{"compound": "reaction Ru(C6H6)(chd)* + O* → Ru(chd)* + cyclo[CH(O)CHCHCHCHCH]* on Ru(10-15)", "system": "chd: 1,3-cyclohexadiene", "method": "harmonic transition-state theory on optB88-vdW//rev-vdW-DF2", "remark": "the same calculation in rev-vdW-DF2 missed its lab check on barriers; an adsorbate's ring lies on the surface, and has nearly left its metal; an earlier saddle may be higher", "common logarithm of the rate constant of the forward reaction in s⁻¹ per site, at 200 °C and unit coverages": -9.2, "common logarithm of the rate constant of the forward reaction in s⁻¹ per site, at 300 °C and unit coverages": -5.3, "common logarithm of the rate constant of the forward reaction in s⁻¹ per site, at 400 °C and unit coverages": -2.5}
{"compound": "reaction Ti(CH3CH(CH3)O)* → Ti(CH3C(CH3)O)* + H* on Si/Ti-terminated C54-TiSi2(131) (axes a < b < c)", "method": "harmonic transition-state theory on optB88-vdW//rev-vdW-DF2", "remark": "the same calculation in rev-vdW-DF2 missed its lab check on barriers", "log10 of the forward rate constant in s⁻¹ at 200 °C": 3.7, "log10 of the forward rate constant in s⁻¹ at 300 °C": 5.3, "log10 of the forward rate constant in s⁻¹ at 400 °C": 6.4, "log₁₀(k_−1/s⁻¹), reverse step, per site with θ = 1 for each reacting adsorbate, T = 300 °C": 7.4}
{"compound": "H transfer to the surface (Si3H8* → SiH3SiHSiH3* + H*) on the Si-terminated NbSi2(10-12) slab with a preadsorbed I layer of 5.2 atoms nm⁻²", "system": "1.53 nm² cell", "method": "harmonic transition-state theory on optB88-vdW//rev-vdW-DF2", "remark": "the same calculation in rev-vdW-DF2 missed its lab check on clean surfaces' barriers; an adsorbed state may be short-lived; the layer rearranges into a higher form than its reference, and a lower one may exist", "log10 of the forward rate constant in s⁻¹ at 200 °C": 6.3, "log10 of the forward rate constant in s⁻¹ at 300 °C": 7.1, "log10 of the forward rate constant in s⁻¹ at 400 °C": 7.7}
{"compound": "Cl atom transfer from adsorbed AlCl2I to the Al-terminated NiAl(100) surface, leaving AlClI*", "method": "harmonic transition-state theory on r2SCAN+rVV10//rev-vdW-DF2", "remark": "the same calculation in rev-vdW-DF2 missed its lab check on barriers", "log10 of the forward rate constant in s⁻¹ at 200 °C": 9.3, "log10 of the forward rate constant in s⁻¹ at 300 °C": 10.0, "log10 of the forward rate constant in s⁻¹ at 400 °C": 10.4, "log₁₀(k_−1/s⁻¹), reverse step, per site with θ = 1 for each reacting adsorbate, T = 300 °C": 9.4, "log10 of the reactive sticking coefficient at 300 °C": 0.0}
{"compound": "the reaction CCH2CHCCCHCHC* → CCH2CHCC* + CHCHC* on Ir(100)", "method": "harmonic transition-state theory on optB88-vdW//rev-vdW-DF2", "remark": "the same calculation in rev-vdW-DF2 missed its lab check on barriers", "log10 of the forward rate constant in s⁻¹ at 200 °C": -3.9, "log10 of the forward rate constant in s⁻¹ at 300 °C": -0.8, "log10 of the forward rate constant in s⁻¹ at 400 °C": 1.3, "log₁₀(k_−1/s⁻¹), reverse step, per site with θ = 1 for each reacting adsorbate, T = 300 °C": 1.5}
{"compound": "surface reaction Al(CH3)3Cl_ads → Al(CH3)2Cl_ads + CH3_ads over Mo(321)", "method": "harmonic transition-state theory on RPBE//rev-vdW-DF2", "remark": "no saddle, as the path falls straight to the products; further bonds break past the saddle", "log10 of the forward rate constant in s⁻¹ at 200 °C": 11.2, "log10 of the forward rate constant in s⁻¹ at 300 °C": 11.3, "log10 of the forward rate constant in s⁻¹ at 400 °C": 11.4, "log₁₀(k_−1/s⁻¹), reverse step, per site with θ = 1 for each reacting adsorbate, T = 300 °C": -0.9}
{"compound": "Rh(CH3)(CO)2* + H* → Rh(CO)2* + CH4* on Rh(100)", "method": "harmonic transition-state theory on r2SCAN+rVV10//rev-vdW-DF2", "remark": "the same calculation in rev-vdW-DF2 missed its lab check on barriers; the saddle is only one stage's, and another may be higher; DFT didn't follow the whole path", "common logarithm of the rate constant of the forward reaction in s⁻¹ per site, at 200 °C and unit coverages": 5.8, "common logarithm of the rate constant of the forward reaction in s⁻¹ per site, at 300 °C and unit coverages": 7.0, "common logarithm of the rate constant of the forward reaction in s⁻¹ per site, at 400 °C and unit coverages": 7.9, "log₁₀(k_−1/s⁻¹), reverse step, per site with θ = 1 for each reacting adsorbate, T = 300 °C": 5.9}
{"compound": "reaction Al(N(CH3)2)I2* → Al(N(CH3)2)I* + I* on Al/Cu-terminated θ-CuAl2(101)", "method": "harmonic transition-state theory on r2SCAN+rVV10//rev-vdW-DF2", "remark": "the same calculation in rev-vdW-DF2 missed its lab check on barriers", "log10 of the forward rate constant in s⁻¹ at 200 °C": 12.7, "log10 of the forward rate constant in s⁻¹ at 300 °C": 12.7, "log10 of the forward rate constant in s⁻¹ at 400 °C": 12.7, "log₁₀(k_−1/s⁻¹), reverse step, per site with θ = 1 for each reacting adsorbate, T = 300 °C": 11.9, "log10 of the reactive sticking coefficient at 300 °C": 0.0}
{"compound": "reaction Ti(N(CH3)2)3(Cp)* + H* → Ti(N(CH3)2)3* + CpH* on N/Ti-terminated TiN(100)", "method": "harmonic transition-state theory on rev-vdW-DF2", "remark": "this method missed its lab check on barriers; the path may rise further; a lower path, on which other bonds change too, may exist; only an estimate, as no saddle converged", "common logarithm of the rate constant of the forward reaction in s⁻¹ per site, at 200 °C and unit coverages": -4.4, "common logarithm of the rate constant of the forward reaction in s⁻¹ per site, at 300 °C and unit coverages": -0.7, "common logarithm of the rate constant of the forward reaction in s⁻¹ per site, at 400 °C and unit coverages": 1.9}
{"compound": "the reaction Al(hfac)Cl2* → Al(hfac)Cl* + Cl* on Al/Cu-terminated η2-CuAl(001) (axes b < c < a)", "system": "hfac: hexafluoroacetylacetonate", "method": "harmonic transition-state theory on optB88-vdW//rev-vdW-DF2", "remark": "the same calculation in rev-vdW-DF2 missed its lab check on barriers", "log10 of the forward rate constant in s⁻¹ at 200 °C": 12.2, "log10 of the forward rate constant in s⁻¹ at 300 °C": 12.2, "log10 of the forward rate constant in s⁻¹ at 400 °C": 12.2, "log₁₀(k_−1/s⁻¹), reverse step, per site with θ = 1 for each reacting adsorbate, T = 300 °C": 9.1, "log10 of the reactive sticking coefficient at 300 °C": 0.0}
{"compound": "SiH2I2(ads) → SiH2I(ads) + I(ads) on MoSi2(112) (tetragonal, Si termination, Cl precoverage 8.1 nm⁻²)", "system": "1.24 nm² cell", "method": "harmonic transition-state theory on rev-vdW-DF2", "remark": "this method missed its lab check on clean surfaces' barriers; the surface itself rearranges; the layer has a lower arrangement that the search missed; the layer rearranges into a higher form than its reference, and a lower one may exist; may include a further rebuilding of the surface; the barrier may be too low, as DFT didn't follow the whole path", "log10 of the forward rate constant in s⁻¹ at 200 °C": -10.7, "log10 of the forward rate constant in s⁻¹ at 300 °C": -6.6, "log10 of the forward rate constant in s⁻¹ at 400 °C": -3.7}
{"compound": "CH2C(CH)CH* fragmentation step giving CH2CCH* + CH* on a RuAl(110) slab with an Al/Ru mixed termination", "method": "harmonic transition-state theory on optB88-vdW//rev-vdW-DF2", "remark": "the same calculation in rev-vdW-DF2 missed its lab check on barriers", "log10 of the forward rate constant in s⁻¹ at 200 °C": 10.8, "log10 of the forward rate constant in s⁻¹ at 300 °C": 11.2, "log10 of the forward rate constant in s⁻¹ at 400 °C": 11.5, "log₁₀(k_−1/s⁻¹), reverse step, per site with θ = 1 for each reacting adsorbate, T = 300 °C": 3.8}
{"compound": "SiHCl3(ads) → SiCl3(ads) + H(ads) on WSi2(112) (tetragonal, Si termination, Br precoverage 6.4 nm⁻²)", "system": "1.24 nm² cell", "method": "harmonic transition-state theory on rev-vdW-DF2", "remark": "this method missed its lab check on clean surfaces' barriers; the surface itself rearranges; the layer has a lower arrangement that the search missed; the barrier may be too high, as the path starts above the reactants' lowest state; the layer rearranges into a higher form than its reference, and a lower one may exist; may be too fast, as any rise to the separated fragments isn't counted", "log10 of the forward rate constant in s⁻¹ at 200 °C": -4.0, "log10 of the forward rate constant in s⁻¹ at 300 °C": -1.2, "log10 of the forward rate constant in s⁻¹ at 400 °C": 0.8}
{"compound": "reaction Co(acac)3* → Co(acac)2* + acac* on Si-terminated CoSi2(111) precovered with 5.4 Cl per nm²", "system": "1.49 nm² cell, acac: acetylacetonate", "method": "harmonic transition-state theory on r2SCAN+rVV10//rev-vdW-DF2", "remark": "the same calculation in rev-vdW-DF2 missed its lab check on clean surfaces' barriers; the barrier may be far too high, as the path may not begin at the reactant's lowest pose; a lower path may have been missed; DFT didn't follow the whole path; may be too fast, as any rise to the separated fragments isn't counted", "log10 of the forward rate constant in s⁻¹ at 200 °C": 3.4, "log10 of the forward rate constant in s⁻¹ at 300 °C": 5.3, "log10 of the forward rate constant in s⁻¹ at 400 °C": 6.6, "log₁₀ of the reaction probability per gas-surface collision at 300 °C, without blocking by the layer": -7.2}
{"compound": "reaction Al(N(CH3)2)* → Al* + N(CH3)2* on Al/Rh-terminated RhAl(110) precovered with 15.8 Al per nm²", "system": "1.01 nm² cell", "method": "harmonic transition-state theory on rev-vdW-DF2", "remark": "this method missed its lab check on clean surfaces' barriers; the surface itself rearranges", "log10 of the forward rate constant in s⁻¹ at 200 °C": 8.6, "log10 of the forward rate constant in s⁻¹ at 300 °C": 9.5, "log10 of the forward rate constant in s⁻¹ at 400 °C": 10.1, "log₁₀(k_−1/s⁻¹), reverse step, per site with θ = 1 for each reacting adsorbate, T = 300 °C": 12.4}
{"compound": "reaction Zr(C2H5)Cp2Cl* → ZrCp2Cl* + C2H5* on Al-terminated D023-ZrAl3(110)", "method": "harmonic transition-state theory on optB88-vdW//rev-vdW-DF2", "remark": "the same calculation in rev-vdW-DF2 missed its lab check on barriers", "log10 of the forward rate constant in s⁻¹ at 200 °C": 8.7, "log10 of the forward rate constant in s⁻¹ at 300 °C": 9.3, "log10 of the forward rate constant in s⁻¹ at 400 °C": 9.8, "log₁₀(k_−1/s⁻¹), reverse step, per site with θ = 1 for each reacting adsorbate, T = 300 °C": 2.6}